Simulation summary

Calculations on Na2CeScSe4 [P2/m] with r2SCAN+rVV10 yield a N_v at 300 K of 1.3e+21 per cm³, an energy separation to the next valence band of the same spin of 1.48 eV and an energy separation between the spin-up and spin-down valence-band maxima of 1.50 eV.
With r²SCAN, we obtain for CrS2 (chromium disulfide) [Fd-3m] a PDOS(E_F) of chromium 3d orbitals per eV per atom of Cr of 1.01 and a PDOS(E_F) of sulfur 3p orbitals per eV per atom of S of 0.67.